First-principles data

At the HSE06 on r2SCAN geometries level, an O atom (neighbours Zn at 2.02 Å (which has 3 O), Zn at 2.08 Å (3 O), In at 2.16 Å (5 O), In at 2.16 Å (5 O); 2.65 Å from the defect) at an O vacancy holding two H (charge +1; as two H on metals; the missing O was bonded to 1 In and 3 Zn; nearest metals Zn at 1.8 Å, In at 2.0 Å, Zn at 2.1 Å, Zn at 3.0 Å and Zn at 3.1 Å) in low-density a-InGaZnO4 model with ρ = 4.75 g·cm⁻³ (remark: a learned potential made the glass; the structure isn't a minimum in HSE06; this form is never the stable one in HSE06) shows a Fermi contact coupling A_iso of ¹⁷O of -2.4 MHz, a ¹⁷O HFC tensor principal value of least magnitude of 3.3 MHz, a principal ¹⁷O HFCC (middle in magnitude) of 3.4 MHz and a principal ¹⁷O HFCC (largest in magnitude) of -14.0 MHz.
According to r2SCAN+rVV10, an unsupported (111) nanosheet comprising 2 cationic layers of orthorhombic Pca21-Hf0.5Zr0.5O2 (polar axis c, Hf and Zr in alternate planes, with 4 H2O taken up on each face per 45 Å² cell) (remark: not checked against measurements) has an average bond length of OH coordinated to 2 cations on the negatively polarized surface of 2.14 Å, a mean Bader charge of μ_2-OH on the face at the negative end of the polarization of -0.69 e, a mean Bader charge of H2O bound to no cations (at the polarization's negative face) of 0.00 e, a mean M–(μ_1-H2O) distance on the P− side of 2.32 Å and a mean Bader charge on H2O bonded to 1 cation at the negative polar face of 0.02 e.
At the transition-state theory on r2SCAN+rVV10 level, a single ruthenium adatom on Cu(100) whose surface layer is a quarter Ge (remark: not checked against measurements; the adatom is metastable, as it's lower once it enters or rearranges the surface; functionals disagree on its spin; the added element's arrangement is assumed) shows a hop frequency per pathway in the easiest direction at 25 °C of 0.00015 s⁻¹, a hop frequency per pathway in the easiest direction at 100 °C of 0.30 s⁻¹, a hop frequency per pathway in the easiest direction at 250 °C of 1700 s⁻¹ and a hop frequency per pathway in the easiest direction at 400 °C of 210000 s⁻¹.
At the ωB97M-V//ωB97X-D3(BJ) level, dissociative electron capture by gaseous YBr2(NH2) to form the YBr2⁻ anion and neutral NH2 (remark: not checked against measurements) shows a thermochemical threshold at 0 K of 2.70 eV.
At the HSE06 level, a Fe interstitial defect (Fe_i) in α-quartz silicon(IV) oxide (P3221, trigonal) (charge +1, spin 3/2, about C2 symmetry, nucleus: Si with 4 O at 1.59 to 1.65 Å, 2.73 Å from the atom with the most spin) (remark: the isotropic part lacks core polarization) shows a ²⁹Si principal hyperfine coupling constant (smallest in magnitude) of 0.21 MHz, a ²⁹Si A-tensor principal component of second-largest magnitude of 2.37 MHz and a largest-magnitude principal value of the ²⁹Si hyperfine tensor of 2.45 MHz.
According to B2GP-PLYP-D3(BJ)//ωB97X-D3(BJ), the gas-phase dissociative electron attachment e⁻ + W(CF3)F5 → W(CF3)F4 + F⁻ (remark: not checked against measurements) has a thermochemical threshold at 0 K of 1.06 eV.
At the r2SCAN+rVV10 level, pristine AlN(10-10) after adsorption of 4.3 HCl/nm² (0.93 nm² cell) shows a vacuum-referenced VBM of the slab's upper half of -7.48 eV and a LUMO level of the upper half of the slab relative to vacuum of -3.20 eV.
According to HSE06 on r2SCAN+rVV10 geometries, rock salt-type AlN:Zn,Si (25% Zn, 25% Si, relative to all cations) (stress-free, one quasi-random Al24Zn12Si12N48 cell) (remark: not checked against measurements) has a VBM position with the wurtzite VBM as zero, anion-aligned of -0.19 eV and a CBM relative to wurtzite CBM (aligned at the anions) of 0.02 eV.
According to r2SCAN, an extra Sn atom in amorphous Si3N4 (charge +4, mean over cells' lowest sites) (remark: a learned potential made the glass; charge or spin leaves the guest in some cells; an electronic state is unsure; the guest binds to a flaw of the glass in some cells) has a Bader charge of Sn of 1.98 e and a net magnetic moment (spin) of 0 μ_B.
At the r2SCAN on r2SCAN+rVV10 geometries level, the reaction Si-O + H2O → Si-OH + H-O of one molecule with one Si-O bond in glassy HfSiO4 (at one 1.62 Å bond picked as typical, with the attacked Si bonded to 4 O, and the leaving O to 2 Si at an angle of 133° to the bond) (remark: barely checked against measurements; a learned potential made the glass; probably about 0.2 eV too low, to judge by coupled cluster on molecules; the search is unsure in glasses with a metal) shows a transition-state energy relative to the gas-phase molecule and pristine glass of 1.58 eV and a reaction barrier measured from the molecule's most stable state beside the bond of 1.81 eV.
According to rev-vdW-DF2//r2SCAN+rVV10, MoCl5 adsorbed on a full inhibitor layer of acetic acid (bound by AcOH + OH* → C2H3O2* + H2O; 3.8 per nm²), less one molecule per cell, on non-crystalline RuO2 skin on Ru(0001) carrying 3.8 OH groups per nm² (native oxide of ruthenium, modelled) (1.57 nm² cell) (remark: not checked against measurements; its electronic state is in doubt; one patch of a glass that a learned potential made; the reference layer relaxed to a lower form) has an E_ads of the molecule (negative = bound) of -1.60 eV.
According to rev-vdW-DF2, the reaction Ta((CH3)3CN)(N(CH3)2)(NH2)* → Ta((CH3)3CN)(N(CH3)2)* + NH2* on N-terminated ε-TaN(10-11) (remark: this method missed its lab check) has an activation energy (E_a) relative to the adsorbed reactant state of 0.93 eV.